Simulation summary

Formula & Space group & Functional & Result \\
\hline
Zn2In3Ga7 & P2/m & r²SCAN & resistivity times mean free path along worst axis 13.2 ×10⁻¹⁶ Ω m² \\
tetragonal Hf$_2$WGa$_2$ & P4/mbm, tetragonal & r²SCAN & resistivity times mean free path along worst axis 16.8 ×10⁻¹⁶ Ω m² \\
monoclinic Pt$_2$RhSi & C2/m, monoclinic & r²SCAN & resistivity times mean free path along worst axis 18.9 ×10⁻¹⁶ Ω m² \\
orthorhombic CaIrGaAl$_3$ & Pmma, orthorhombic & r²SCAN & resistivity times mean free path along worst axis 32.3 ×10⁻¹⁶ Ω m² \\
rhombohedral LaPd$_4$GaAl$_2$ & R$\bar{3}$m, rhombohedral & r²SCAN & resistivity times mean free path along worst axis 25.5 ×10⁻¹⁶ Ω m² \\
orthorhombic BaZn$_2$F$_7$ & Cmmm, orthorhombic & r²SCAN & resistivity times mean free path along worst axis 295 ×10⁻¹⁶ Ω m²; spin polarisation of current -100 % \\
tetragonal Ta$_2$Ni$_9$Sn & P4/mmm, tetragonal & r²SCAN & resistivity times mean free path along worst axis 91.8 ×10⁻¹⁶ Ω m²; spin polarisation of current 21 % \\
tetragonal YMg$_9$Cu$_2$ & I4$_1$/amd, tetragonal & r²SCAN & resistivity times mean free path along worst axis 29.7 ×10⁻¹⁶ Ω m² \\
monoclinic Zr$_3$Rh$_7$Si$_4$ & C2/m, monoclinic & r²SCAN & resistivity times mean free path along worst axis 29.4 ×10⁻¹⁶ Ω m² \\
Zr3TaV8 & R3m & r²SCAN & resistivity times mean free path along worst axis 18.7 ×10⁻¹⁶ Ω m²; spin polarisation of current 38 % \\
hexagonal Ti$_3$Si & P6$_3$/mmc, hexagonal & r²SCAN & resistivity times mean free path along worst axis 19.3 ×10⁻¹⁶ Ω m² \\
orthorhombic Pd$_{14}$CuIn & Amm2, orthorhombic & r²SCAN & resistivity times mean free path along worst axis 15.9 ×10⁻¹⁶ Ω m²; spin polarisation of current 13 % \\
BaCu6Sn2 & P4/mmm & r²SCAN & resistivity times mean free path along worst axis 18.1 ×10⁻¹⁶ Ω m² \\
monoclinic Mg$_8$Cu$_2$Al$_4$Si$_7$ & Pm, monoclinic & r²SCAN & resistivity times mean free path along worst axis 78.3 ×10⁻¹⁶ Ω m² \\
Mg4InGa & C2/m & r²SCAN & resistivity times mean free path along worst axis 12.5 ×10⁻¹⁶ Ω m² \\
monoclinic Ba$_2$PdP & P2$_1$/m, monoclinic & r²SCAN+rVV10 & resistivity times mean free path along worst axis 81.0 ×10⁻¹⁶ Ω m² \\
Nb4ZnGe & P4/mcc & r²SCAN & resistivity times mean free path along worst axis 20.2 ×10⁻¹⁶ Ω m² \\
hexagonal CaCuGe & P6$_3$/mmc, hexagonal & r²SCAN & resistivity times mean free path along worst axis 20.0 ×10⁻¹⁶ Ω m²; spin polarisation of current -19 % \\
monoclinic Sr$_2$CaLaSe$_4$ & P2/m, monoclinic & r²SCAN+rVV10 & resistivity times mean free path along worst axis 38.1 ×10⁻¹⁶ Ω m² \\
tetragonal MnFe$_2$ & I4$_1$/amd, tetragonal & r²SCAN & resistivity times mean free path along worst axis 80.7 ×10⁻¹⁶ Ω m² \\
tetragonal BaNiPdSb$_2$ & I$\bar{4}$m2, tetragonal & r²SCAN & resistivity times mean free path along worst axis 16.7 ×10⁻¹⁶ Ω m² \\
monoclinic LaAu$_2$Sn$_3$ & C2/m, monoclinic & r²SCAN & resistivity times mean free path along worst axis 43.1 ×10⁻¹⁶ Ω m² \\
CdI2-type ZrTe$_2$ & - & r²SCAN+rVV10 & resistivity times mean free path along worst axis 146 ×10⁻¹⁶ Ω m² \\
tetragonal CaCuAu$_3$ & I4mm, tetragonal & r²SCAN & resistivity times mean free path along worst axis 16.8 ×10⁻¹⁶ Ω m² \\